DFT results

Q: What does scalar-relativistic PBE0 give for an isolated neutral Ca–Cr atom pair (lowest-lying state found, unrestricted orbitals) (remark: unlike r2SCAN's)?
A: The N_α − N_β at R = 1.1 Å is 2, the N_α − N_β at R = 1.2 Å is 2, the N_α − N_β at R = 1.3 Å is 2, the N_α − N_β at R = 1.4 Å is 2 and the N_α − N_β at R = 1.5 Å is 2.

Q: What does RPBE give for L12 ZrRh3 (remark: not checked against measurements)?
A: The squared free-carrier (Drude) plasma energy is 33.8 eV².

Q: What does r2SCAN give for the Frank–Shockley partial in ZnO in P63mc (Burgers vector 1/6⟨2-203⟩, line along ⟨11-20⟩, fault plane (0001), lowest core structure found, dipole array with cores 13 Å apart) (remark: not checked against measurements)?
A: The dislocation core energy per unit length (core radius r_c = b), average of the O and Zn cores is 0.819 eV/Å, the total energy per unit length of dislocation line, E_core + E_el + E_SF, O/Zn core average is 1.144 eV/Å, the prelogarithmic factor Kb²/4π is 0.358 eV/Å and the volume change per unit dislocation length, O/Zn core average is -0.2 Å³/Å.

Q: What does LDA give for tetragonal (P42/nmc) Hf0.5Zr0.5O2 with Ge on 6.25% of the cation sites (clamped to the polar phase's (001) plane at -3% biaxial strain, in its own lowest orientation, one quasi-random Hf15Zr15Ge2O64 cell) (remark: not checked against measurements; the tetragonal cell is distorted, and is tetragonal only on average)?
A: The shortest pseudocubic lattice parameter is 4.827 Å, the intermediate edge length of the pseudocubic cell is 5.058 Å and the longest pseudocubic lattice constant is 5.209 Å.

Task: estimate the r2SCAN result for a regular Si-O bond near the interface of SiO2 on the polar faces of 4H-SiC (0.1 Å into the amorphous SiO2 from interface 1, the Si face, (0001), of 4H-SiC against SiO2, total charge 0, reaction: Si-O + H2O → Si-OH + H-O) (remark: one path at one site in one model; the bonds that change differ from those named; more than one step, with one saddle converged; not checked against measurements).
Answer: forward energy barrier 5.22 eV and E_a,rev 0.18 eV

Task: estimate the RPBE//rev-vdW-DF2 result for an adlayer of SiF on Pt(111) (1.29 nm² cell).
Answer: average formation energy per adsorbate at a coverage of 0.8 nm⁻², relative to gas-phase HF, SiH4 and H2 -2.96 eV, average formation energy per adsorbate at a coverage of 2.3 nm⁻², relative to gas-phase HF, SiH4 and H2 -2.89 eV and average formation energy per adsorbate at a coverage of 4.7 nm⁻², relative to gas-phase HF, SiH4 and H2 -2.77 eV

Task: estimate the r²SCAN+rVV10 result for Mo(CO)6 on low-cristobalite SiO2(101) with OSiMe3 and OH densities of 2.4 and 2.4 per nm², respectively (associative (non-dissociative) adsorption at 0.61 nm⁻²) (remark: not checked against measurements; one of several forms of this termination).
Answer: energy of adsorption, negative when adsorption is favorable -0.50 eV

Task: estimate the rev-vdW-DF2 result for Al(C2H5)Cp adsorbed on Al-terminated γ-TiAl(110) (remark: this method missed its lab check; some starts fell apart, so it may be short-lived).
Answer: formation energy referenced to solid Al and gas-phase CH4 and H2 5.96 eV

Task: estimate the rev-vdW-DF2 result for CN(ads) on Mo(321) (supercell area of 1.11 nm²) (remark: the surface itself rearranges; a forced packing, past saturation).
Answer: average formation energy per adsorbate at a coverage of 11.7 nm⁻², relative to gas-phase CH4, NH3 and H2 1.41 eV and average formation energy per adsorbate at a coverage of 12.6 nm⁻², relative to gas-phase CH4, NH3 and H2 1.60 eV

Q: What does r²SCAN+rVV10 on rescaled rev-vdW-DF2 geometries give for atomic P on the Si-terminated tetragonal MoSi2(112) surface (1.2 P/nm², most stable site) (remark: the same calculation in rev-vdW-DF2 missed its lab check on pure metals)?
A: The adsorption energy for PH3(g) + * → P* + 3/2 H2(g) (negative if exothermic) is -0.98 eV.

Task: estimate the r²SCAN+rVV10 result for a free-standing (110) film of 8 cation layers cut from polar orthorhombic (Pca21) Hf0.5Zr0.5O2 (polar axis c, Hf and Zr in alternate planes, at +3% biaxial strain, bare) (remark: not checked against measurements).
Answer: mean cation–anion bond length in cation layer 1 (numbered from the surface, average of the two faces) 2.076 Å, mean cation–anion bond length in cation layer 2 (numbered from the surface, average of the two faces) 2.149 Å, mean cation–anion bond length in cation layer 3 (numbered from the surface, average of the two faces) 2.152 Å and mean cation–anion bond length in cation layer 4 (numbered from the surface, average of the two faces) 2.158 Å

Task: estimate the optB88-vdW//rev-vdW-DF2 result for the reaction COOH* → CO2* + H* on Si-terminated Mo5Si3(110) (remark: the same calculation in rev-vdW-DF2 missed its lab check).
Answer: activation energy from the adsorbed reactant 0.88 eV

Task: estimate the r²SCAN+rVV10 result for an O atom (bonded to C and Si, and to Rh of the surface; one of 3 alike) of intact adsorbed Si(OEt)4 on adsorbate-free Rh (111) facet (1.01 nm⁻² coverage).
Answer: interatomic distance between bonded O and C atoms 1.45 Å, interatomic distance between bonded O and Si atoms 1.64 Å, interatomic distance of the O-Rh bond (adsorbate to substrate) 2.36 Å and height above the topmost non-hydrogen atom of the adsorbate-free surface 2.4 Å

Q: What does harmonic transition-state theory on RPBE//rev-vdW-DF2 give for the reaction Al(CH3)2* + ScCl3* → Al(CH3)2Cl* + ScCl2* on Al/Sc-terminated Al3Sc(111) (remark: the saddle is only one stage's, and another may be higher; DFT didn't follow the whole path)?
A: The log10 of the forward rate constant in site⁻¹ s⁻¹ at 200 °C and unit coverages is 0.3, the log10 of the forward rate constant in site⁻¹ s⁻¹ at 300 °C and unit coverages is 2.4, the log10 of the forward rate constant in site⁻¹ s⁻¹ at 400 °C and unit coverages is 3.9 and the log10(k_rev/s⁻¹) at 300 °C, per site at unit coverages is 8.7.

Q: What does rev-vdW-DF2 give for CH3NCH on the Co/Si-terminated (100) surface of CoSi?
A: The nearest-neighbour C_ads–Co_surf distance is 1.86 Å, the nearest-neighbour N_ads–Si_surf distance is 1.84 Å, the length of the longest C-H bond within the adsorbed species is 1.11 Å and the length of the longest C-N bond within the adsorbed species is 1.45 Å.

Task: estimate the PBEsol ΔSCF on HSE06 geometries result for an O atom (bonded to 1 Sn at 2.11 Å and 2 In at 2.15 to 2.22 Å; bonded to the added Sn; 6.7 Å into the amorphous In3GaZn2O8 from the interface) at Sn on In's site with added H (charge +2; 7.1 Å into the amorphous In3GaZn2O8 from the interface) in a stack of a-Al2O3-coated a-In3GaZn2O8 (remark: atoms' shifts narrowly missed their lab check; one small model of the interface).
Answer: E_B − ⟨E_B⟩ for O 1s (average taken inside the amorphous In3GaZn2O8 without the defect) 0.64 eV, initial-state O 1s CLS vs. the mean line of the defect-free a-In3GaZn2O8 interior 0.71 eV and O 1s final-state shift, referenced to the mean peak position in the interior of the pristine amorphous In3GaZn2O8 -0.07 eV

Task: estimate the ωB97M-V/SMD//B3LYP-D4 with 12 explicit outer waters result for aqueous [Mo(OH)4(H2O)2] (octahedral, triplet).
Answer: average total charge on the outer waters (IAO analysis) -0.01 e

Task: estimate the r²SCAN-D4/SMD//B3LYP-D4 result for the aqueous oxidation of the Si-Si bond of Si(OH)-Si under the dimer of a nine-atom cage cut from Si(100) and capped with H (a cluster model of silicon) by HO2⁻ (1 M etchant, +3 explicit H2O, multi-step oxidation) (remark: this method missed its lab check).
Answer: ΔG‡ at 25 °C (maximum rise in G from the reactants or any prior minimum) 34.3 kJ mol⁻¹ and base-10 logarithm of the per-bond Eyring rate in s⁻¹ at 25 °C and an etchant concentration of 1 mol L⁻¹ 6.8

Q: What does RPBE on rescaled rev-vdW-DF2 geometries give for Ru substituting for one Ir atom at a depth of 2.3 Å in Al/Ir-terminated IrAl(110) (remark: the same calculation in rev-vdW-DF2 missed its lab check on pure metals)?
A: The ΔE_sub (Ru from Ru(s), Ir to Ir(s)) is 0.35 eV and the segregation energy ΔE_seg referenced to a like site 4.4 Å beneath the surface (negative values favour this site) is 0.19 eV.

Q: What does PBEsol on r²SCAN geometries give for one impact of a neutral 25 eV He atom on uncovered W(100) substrate (incident along the normal, on a line that passes 1.87 Å from W at the top and 1.94 Å from W at the top, slab at 0 K, at the moment of the greatest force on the projectile) (remark: not checked against measurements; one trajectory, not a mean)?
A: The PE vs. resting slab + distant projectile is 22.71 eV.

Q: What does PBE0-D3(BJ) on r²SCAN+rVV10 geometries give for one NH3 molecule in fluorosilicate glass (SiOF) with 7 atomic percent fluorine (model composition Si36F8O68) (lowest-energy solute site in one amorphous cell, centred 2.38 Å from the nearest atom of the solute-free host, minimum solute–host separation r(N–Si) = 1.99 Å) (remark: not checked against measurements; the glass is a bond-switching model)?
A: The E(host + dissolved gas) − E(host) − E(free gas) is -0.64 eV.

Q: What does CCSD(T)//ωB97X-D3(BJ) give for the dissociative attachment process e + TiClI → Cl + TiI⁻ in the gas phase (remark: not checked against measurements)?
A: The thermochemical reaction threshold ΔE(0 K) is 3.71 eV.

Task: estimate the r²SCAN-D4/SMD//B3LYP-D4 with 12 explicit outer waters result for the reaction [TiO(H2O)5]²⁺ + C2H4O2 ⇌ [TiO(C2H4O2)(H2O)4]²⁺ + H2O in aqueous solution (ligand, in any protonation state: acetate) (remark: not checked against measurements, and ωB97M-V/SMD's mean absolute error on binding constants is 1.8 log units).
Answer: log K at 25 °C 0.1

Q: What does scalar-relativistic r²SCAN give for an isolated neutral Ba–Bi atom pair (lowest-lying state found, unrestricted orbitals) (remark: spin-contaminated, so the true ground state's may differ)?
A: The N_α − N_β at R = 0.7 Å is 1.